First-principles data

We ran LAK on r²SCAN geometries on a Zn atom (bonded to 4 O; 3.63 Å from the defect) at an O vacancy (charge 0; the missing O was bonded to 3 In and 1 Ga; nearest metals In at 2.2 Å, Ga at 2.2 Å, In at 2.4 Å, In at 2.8 Å and In at 3.0 Å) in low-density a-InGaZnO₄ (ρ = 5.53 g/cm³) (remark: such values missed their lab check; a learned potential made the glass) and found that its ⁶⁷Zn quadrupolar coupling constant C_Q is 27.1 MHz.